First-principles data

Calculations on PdCaF₄ in I4/mcm, tetragonal (at 600 K) with DFT-r2SCAN yield a phonon frequency below which 50% of the heat is carried for a grain size of 100 nm of 74 1/cm and a phonon frequency below which 90% of the heat is carried for a grain size of 100 nm of 210 1/cm.
With DFT-r2SCAN, we obtain for WPdSrO₆ in P312, trigonal (at 600 K) a phonon frequency below which 50% of the heat is carried for a grain size of 100 nm of 64 1/cm and a phonon frequency below which 90% of the heat is carried for a grain size of 100 nm of 240 1/cm.
With r²SCAN+U, we obtain for FeMg₂O₄ in Cmmm, orthorhombic (at 600 K) a phonon frequency below which 50% of the heat is carried for a grain size of 100 nm of 198 1/cm and a phonon frequency below which 90% of the heat is carried for a grain size of 100 nm of 461 1/cm.
Calculations on ReZnSr₂O₆ in I4/m, tetragonal (at 300 K) with DFT-r2SCAN yield a phonon frequency below which 50% of the heat is carried for a grain size of 100 nm of 88 1/cm and a phonon frequency below which 90% of the heat is carried for a grain size of 100 nm of 469 1/cm.